Computed values

* one additional F atom incorporated in an amorphous Ta50N32O18 matrix, in one cell, at the highest saddle of the easiest endless path, with nearby atoms Ta 1.99, Ta 2.12, N 2.28 Å away: DFT (r2SCAN) (remark: a learned potential made the glass) Bader charge of F -0.79 e, rough partial volume of F 13.6 Å³, largest displacement of a host atom (one of N) 1.44 Å
* hexagonal La2O3 in P-3m1, Al on La's site next to F on O's site, charge +1, on the O site with 6 La at 2.73 Å, atom: F with 5 La at 2.56 to 2.88 Å and 6 O at 2.95 to 3.21 Å, part of the defect: DFT (r2SCAN) Bader charge of F (ground state) -0.85 e